PET-OMat-S (machine-learned potential) gives Ga2AlAs2Sb (P3m1, trigonal) an incompressibility of 55 GPa. DFT-LDA gives C substituting for N (site 3 of 3) in InGa3Al2N6 (P-4m2) (16.7% C) (remark: doubtful) a net μ_spin per cell of 0.469 Bohr magnetons and a largest atomic spin magnetic moment of 0.253 Bohr magnetons. HSE06 hybrid DFT predicts that the Cs2TiCl3Br3 (11-20) surface (R3m, rhombohedral) (t_film = 11.1 Å) has a theoretical lowest direct bandgap of 2.916 eV. DFT (PBEsol) gives germanium-site aluminum in phenacite-type Ge3N4 (site fraction 1/12) (remark: doubtful: the moment doesn't fit the electron count, so bands are partly filled on this k-mesh) a net μ_spin per cell of 0.826 Bohr magnetons and a largest atomic spin magnetic moment of 0.154 Bohr magnetons.